The (111) surface plane of AlGeIr (F-43m) was studied in r²SCAN, where its surface energy per unit area equals 1.07 J/m².

Within r²SCAN, the (110) surface of Li2ZnF4 (Fd-3m) is found to have a surface energy per unit area of 0.66 J/m².

Within r²SCAN, the (11-20) surface plane of ordered CdTe0.5Se0.5 (R3m) is found to have a surface energy per unit area of 0.27 J/m².

The (100) surface plane of MgN2Ti (Fd-3m) was studied in r²SCAN, where its surface energy per unit area equals 1.21 J/m².

The (110) surface plane of chalcopyrite GeN2Zn was studied in r²SCAN, where its surface energy per unit area equals 1.94 J/m².

The (210) surface of YPd (Pnma) was studied in r²SCAN, where its surface energy per unit area equals 1.12 J/m².

The (10-11) surface plane of Ag35La (P-6m2) was studied in DFT-LDA, where its surface energy per unit area equals 1.21 J/m².

Within r²SCAN, the (11-23) surface plane of η-MgZn2 (P6_3/mmc) is found to have a surface energy per unit area of 1.03 J/m².